Crystal & System & Method & Remark & Charge state of lowest formation energy over the whole Si band gap [e] \\
\hline
Si on Hf's site near the interface of HfO2/SiO2 on Si(001) & 0.1 Å into the amorphous SiO2 from interface 3, the second interface of SiO2 with HfO2, at a site bonded to 7 O & HISS & one site in one model; shallow levels aren't counted; includes a wider rearrangement of the stack & 0.00 \\
interstitial Si near the interface of Si4O5N2 on Si(001) & 0.3 Å into the amorphous Si4O5N2 from interface 1, bonded to 1 N + 3 Si at charge +2, bonded to 1 O + 2 Si at charge -2 & hybrid DFT (HSE06) & one site in one model; shallow levels aren't counted & 0.00 \\
interstitial O near the interface of Hf₀.₅Zr₀.₅O₂/SiO₂ on Si(001) & 0.3 Å into the amorphous Hf0.5Zr0.5O2 from interface 2, the first interface of SiO2 with Hf0.5Zr0.5O2, bonded to 1 Hf + 1 O + 1 Zr at charge 0, bonded to 1 Si + 1 Zr at charge -2 & hybrid DFT (HSE06) & one site in one model; shallow levels aren't counted; the defect moves or rebonds away from this site & -2 \\
B occupying a lattice site of Si with additional H near the interface between a film of Si₃N₄ and its Si(001) substrate & 9.3 Å into the Si from interface 1 & DFT (r2SCAN) & one site in one model; shallow levels aren't counted & 0.00 \\
Si dangling bond with three O back-bonds plus an added Cl atom near the interface between SiO₂ and Si(001), model 2 & 2.6 Å into the amorphous SiO2 from interface 1 & DFT (r2SCAN) & one site in one model; shallow levels aren't counted; a lower structure may be missing & 0.00 \\